VASP (PBE, k-mesh) run on OV⁰ in 3C-SiC with cap Sn at (+0.5, +0.5, 0)% strain finished: zero-phonon line = 1.002 eV, Huang-Rhys factor S = 1.22, radiative lifetime = 80.8 ns